DFT results

Compound	Symmetry	Case	Method	Remark	Formation energy with Fermi level in mid gap [eV]
triclinic ordered Hf0.5Ti0.5O2	P-1, no. 2	missing Hf atom, Δμ at the growth limit of lowest defect ΔHf	r2SCAN with HSE06 band edges	-	3.80
orthorhombic Ta2Pd3Se8	Pbam, no. 55	missing Pd atom, Wyckoff position 2a at (0, 0, 0), chemical potentials most favourable to the defect	r2SCAN with HSE06 band edges	-	1.23
BaCu2SnS4	P3121	Cu vacancy, in the growth that favours it most	r2SCAN with HSE06 band edges	-	0.26
cubic K2AgSb3O9	Pn-3, no. 201	missing K atom, Δμ at the growth limit of lowest defect ΔHf	r2SCAN with HSE06 band edges	further charges may be stable	0.55